compound; case; theory; remark; minimum xenon ion kinetic energy to reach the recoil threshold for any stable defect [eV]; electron beam energy threshold for any lasting displacement damage [keV]
BN; recoiling N atom, hexagonal BN structure, bonded to 3 B, 192-atom cell at 0 K, at r2SCAN+rVV10's lattice, kicked along [-0.1 -0.52 0.62 1], 77° from pointing at a bonded neighbour, on a line that passes 1.2 Å from the B atom 3.0 Å ahead; r2SCAN molecular dynamics; "not checked against measurements; from the kinematics of one head-on collision with a free atom"; 68.0; 134
HfO₂; recoil event initiated on the oxygen sublattice, baddeleyite-type monoclinic phase with a < b < c and β = 99°, 192-atom cell, T = 0 K, primary knock-on atom bonded to 3 Hf, launched ~3° off [100] and 34° from head-on with a bonded neighbour, aimed to miss the O atom 2.8 Å ahead by 1.1 Å; r2SCAN molecular dynamics; "this method missed its lab check in oxides; from the kinematics of one head-on collision with a free atom"; 67.1; 163
Sb2Te3; recoiling Te atom, tetradymite structure, bonded to 3 Sb, 140-atom cell at 0 K, at r2SCAN+rVV10's lattice, kicked about 3° off [000-1], 121° from pointing at a bonded neighbour, on a line that passes 2.2 Å from the Sb atom 4.8 Å ahead; r2SCAN molecular dynamics; "not checked against measurements; from the kinematics of one head-on collision with a free atom"; 10.4; 427